| Crystal | Symmetry | System | Method | Remark | ω_max(Γ) [cm-1] |
|---|---|---|---|---|---|
| Ge4TaV | C2/m, No. 12 | at a pressure of 10 GPa | r2SCAN | without LO-TO splitting | 281 |